With HSE, we obtain for Au₂Cu [I4/mmm, No. 139] a N(E) within ~0.2 eV of EF of 0.197 states/eV per atom and a ⟨vF⟩ of 13.78 10⁵ m/s.
With GGA-PBEsol, we obtain for In4NAs2Bi [I-4] an enthalpy of formation of 0.04 eV/atom.
With PET-OMat-S (machine-learned potential), we obtain for ScAlGe [I4/mmm] (remark: without LO-TO splitting) a highest-frequency Γ mode without LO–TO splitting of 304 cm-1.
With MACE-MPA-0 (machine-learned potential), we obtain for Al₂AsSbO₈ [Cmmm, No. 65] a B0 of 196 GPa.
With HSEsol, we obtain for TiWN₂ [I4₁/amd, No. 141] a calculated band gap of 0.00 eV.
Calculations on chalcopyrite ZnSnAs₂ [I4̄2d, No. 122] with optPBE-vdW yield a lowest zone-centre optic mode frequency (negative when imaginary) of 59.15 cm-1.
Calculations on CuAlC4N4 [P-43m] with r²SCAN yield a crystallographic density Dx of 1.641 g/cm3, a nearest-neighbor distance averaged over all atoms of 1.313 Å, a lattice parameter along the a axis of 5.817 Å and a mean Al-site bond distance (CN = 4) of 1.959 Å.
With GGA-PBEsol, we obtain for Ti₄Co₃Cu [Pmmm, No. 47] a cell volume per atom of 13.0 Å³/atom.
Calculations on ZrTaMo₂ [Fm3̄m, No. 225] with SCAN yield an enthalpy of formation of -0.04 eV/atom.
Calculations on Ti₃V [Cmcm, No. 63] with GGA-PBEsol yield a lattice parameter along the a axis of 7.027 Å, a b of 8.429 Å, a unit-cell parameter c of 4.243 Å, a crystallographic density Dx of 5.142 g/cm3 and a nearest-neighbor distance averaged over all atoms of 2.666 Å.
Calculations on 1T-VSe₂ with r2SCAN+rVV10 yield a lattice parameter along the a axis of 3.409 Å, a unit-cell parameter c of 6.114 Å, a crystallographic density Dx of 5.636 g/cm3, a nearest-neighbor distance averaged over all atoms of 2.493 Å and a mean separation ⟨d⟩ between vanadium and its 6 closest neighbors of 2.493 Å. Experiment gives VSe2 (P-3m1) a = 3.356, c = 6.15 Å (C6).
Calculations on Na₂InBiI₆ [R3, No. 146] with PET-OMAD-S (machine-learned potential) (remark: without LO-TO splitting) yield a highest-frequency Γ mode without LO–TO splitting of 133 cm-1.
Calculations on GaAl₂N₂P [Cm, No. 8] with MGGAC yield a calculated band gap of 0.80 eV.
Calculations on Si₂CN₄ [Aea2, No. 41] (uniaxially strained by -2.4% along [100]) with GGA-PBEsol yield a lowest zone-centre optic mode frequency (negative when imaginary) of 93.45 cm-1.
Calculations on TiSn2S5Se [P3m1] with MACE-MPA-0+D3(BJ) (machine-learned potential) yield a Voigt–Reuss–Hill shear modulus of 22.79 GPa, a VRH Young's modulus of 56.74 GPa, an elastic stiffness c11 of 128.8 GPa, an elastic stiffness c12 of 40.99 GPa, an elastic stiffness c13 of 10.42 GPa and an elastic stiffness c33 of 33.61 GPa.
Calculations on GaN [R3m, No. 160] (external pressure of 5 GPa) with r²SCAN yield a static εr of 9.6. As measured, GaN (wurtzite, P63mc) at ambient pressure has a static permittivity of 8.9 (298 K).